Calculated properties

trigonal CrMoCN (space group No. 156), (11-20) slab, thickness t = 8.3 Å
functional: DFT-LDA
electron work function: 4.6 eV

monoclinic ordered PtSe1.5Te0.5 (space group No. 6), ultrathin sheet, 1L
functional: HSE06+D3(BJ)
remark: doubtful: this k-mesh is coarse for a metal
ionization potential: 5.4 eV

delafossite CuInO2 (space group No. 166), indium-site calcium (Ca(In)), on 1 of 7 sublattice sites
functional: HSE06 hybrid DFT
remark: doubtful: it includes the strain energy of another functional's geometry
substitution energy E_sub: -1.9 eV

monoclinic BaPdAsO5 (space group No. 15), arsenic-site tellurium (Te(As)), on 1 of 4 sublattice sites
functional: rev-vdW-DF2
remark: doubtful
M_tot per cell: 0.000 μB
maximum site-projected spin moment: 0.000 μB